Computed values

Task: estimate the DFT-r2SCAN result for NbHf2SiO8 (#35) (remark: doubtful).
Answer: density of states within about 0.4 eV of the Fermi energy 0.239 states/eV per atom

Q: What does DFT-PBE give for Ni7Co2Fe2Mn (#38)?
A: The density of states within about 0.4 eV of the Fermi energy is 0.779 states/eV per atom, the spin polarization near the Fermi level is -31.56 % and the maximum local spin moment is 3.351 μ_B.

Task: estimate the DFT-PBE result for Al4Co6TiTa (#25).
Answer: density of states within about 0.4 eV of the Fermi energy 0.522 states/eV per atom, spin polarization near the Fermi level 30.63 % and maximum local spin moment 0.611 μ_B

Task: estimate the DFT-PBEsol result for FePtNi6 (Cmcm) (+1.5% biaxial strain in the (010) plane).
Answer: density of states within about 0.4 eV of the Fermi energy 1.183 states/eV per atom, spin polarization near the Fermi level -53.59 %, maximum local spin moment 2.872 μ_B, strain energy per atom 6.618 meV atom⁻¹ and average in-plane stress (tensile positive) 6.156 GPa

Task: estimate the TPSS result for Al2V3N (#213).
Answer: density of states within about 0.4 eV of the Fermi energy 0.581 states/eV per atom

Task: estimate the revTPSS result for Ta5SiC6 (#157).
Answer: density of states within about 0.4 eV of the Fermi energy 0.346 states/eV per atom

Task: estimate the DFT-PBEsol result for Os4TlCsO12 (#119).
Answer: density of states within about 0.4 eV of the Fermi energy 0.540 states/eV per atom

Task: estimate the PW91 result for Al2Mo (#141) (pressure: 2 GPa) (remark: doubtful: the average over energy may be far from the value at the Fermi level itself, and can even change the other way).
Answer: density of states within about 0.4 eV of the Fermi energy 0.775 states/eV per atom

Q: What does DFT-PBEsol give for SnSi3 (#156) (sheared by +3% between the [11-20] and [0001] axes)?
A: The density of states within about 0.4 eV of the Fermi energy is 0.179 states/eV per atom, the strain energy per atom is 2.180 meV atom⁻¹ and the shearing stress is 1.000 GPa.

Q: What does LAK give for MnSeTe (#14)?
A: The density of states within about 0.4 eV of the Fermi energy is 0.471 states/eV per atom, the spin polarization near the Fermi level is 17.97 % and the maximum local spin moment is 3.946 μ_B.

Q: What does DFT-r2SCAN give for Ni5Pd4Fe2Mn (#25) (+2.4% (100) biaxial strain, out-of-plane dimension fixed)?
A: The density of states within about 0.4 eV of the Fermi energy is 0.578 states/eV per atom, the spin polarization near the Fermi level is -50.77 % and the maximum local spin moment is 4.016 μ_B.

Q: What does r2SCAN+SOC give for HfTi7Si8 (Pm) (-2.4% uniaxial strain along [100])?
A: The density of states within about 0.4 eV of the Fermi energy is 0.352 states/eV per atom.